H2Cd2O3 [P-3m1, trigonal]; DSH; computed smallest direct gap 2.866 eV
Li6PO5I [F-43m, cubic], +3% isotropic strain within the (001) plane; HSE; computed smallest direct gap 6.706 eV; direction-averaged hole mass m_h (harmonic mean) 2.664 m_0; E_strain 6.775 meV per atom; mean in-plane stress (negative in compression) 3.332 GPa
InScS2 [P6_3/mmc, hexagonal], +0.5% isotropic strain within the (10-10) plane; MGGAC; computed smallest direct gap 1.828 eV
HfOS [P2_13, cubic]; r²SCAN; computed smallest direct gap 4.002 eV
Sn3O4 [P21/c], +1.5% uniaxial strain along [001], other dimensions held; rev-vdW-DF2; computed smallest direct gap 2.269 eV
Ta2Ca2O7 [Fd-3m, cubic], +1% strain applied along the [110] axis; HSE; computed smallest direct gap 3.752 eV; E_strain 0.984 meV per atom; stress along the uniaxial loading direction (positive for tension) 2.673 GPa
TiAu2F6 [P-31m, trigonal]; DD-PBE0; computed smallest direct gap 2.565 eV
AsSe [C2/c, monoclinic], under 4.5 GPa pressure; r²SCAN; computed smallest direct gap 0.925 eV